Computed values

1. Ge1 Na1 Sb1 (#156): r²SCAN volume per atom 27.7 Å³/atom
2. O2 Si1 (#182), +1.6% [0001] uniaxial strain: SCAN+rVV10 energy relative to the unstrained structure 2.930 meV/atom, tension-positive uniaxial stress 3.887 GPa
3. La1 Mg2 S3 (#164): HSE06 formation energy from the elements -1.74 eV per atom
4. Ge1 Mg1 O6 Y2 (#148): PET-OMat-S (machine-learned potential) lowest optical-branch frequency at the BZ center (negative for an imaginary mode) 102.3 cm-1
5. Mn1 S2 (#166), (0001) biaxial strain, ε = +2.4%: PBEsol+DMFT max. long-lived d moment (PM state) 3.216 μ_B, max. d-shell μ_inst 3.443 μ_B
6. Ga1 Ge2 Mg1 Y1 (#156): LDA volume per atom 20.7 Å³/atom
7. Ni2 Ru1 Y3 (#123), constrained to the Y₃RuAu₂ lattice: HSE06 calculated energy band gap 0.00 eV
8. B1 Ru1 (#194): LDA volume per atom 9.9 Å³/atom
9. Al2 As2 Ga1 Sb1 (#44), (010) biaxial strain, ε = +3.6%: r²SCAN (remark: without LO-TO splitting) maximum zone-center phonon frequency (no LO-TO splitting) 334 cm-1
10. Ag2 Ta1 (#63): HSE06 calculated energy band gap 0.00 eV
11. Cd3 Mg3 S4 Se2 (#156): MACE-MPA-0 (machine-learned potential) lowest optical-branch frequency at the BZ center (negative for an imaginary mode) 25.71 cm-1
12. Be1 Cd1 Se1 Te1 (#25), ε = +1.5% along [001], all other strain components zero: GGA-PBEsol energy relative to the unstrained structure 1.432 meV/atom, tension-positive uniaxial stress 1.263 GPa